Calculated properties

Q: What does r²SCAN+U give for GdFeTiO5 in Pbam?
A: The enthalpy of formation is -3.01 eV per atom.

Q: What does DFT (r2SCAN) give for V₅O₄(PO₄)₂ in P1̄?
A: The D_calc is 4.20 g/cm³, the decomposition energy (negative if stable) is 46 meV per atom and the cohesive energy (E_coh) is 5.91 eV per atom.

Task: estimate the DFT (r2SCAN) result for LiCr₂O₄ in Fd3̄m.
Answer: maximum local moment m_max 2.13 μB, magnetic polarization J 0.85 T, absolute value of the spin polarization at E_F 100 % and magnetic energy difference ΔE = E_other − E_FM (lowest-energy other order) 18 meV per magnetic atom

Q: What does r²SCAN+U give for NiFe₂O₄ in Pmma?
A: The maximum local moment m_max is 3.92 μB.
In experiments on NiFe2O4 (inverse spinel, Fd-3m), the ordered moment is 4.86 μB (for Fe, tetrahedral A site, neutron diffraction).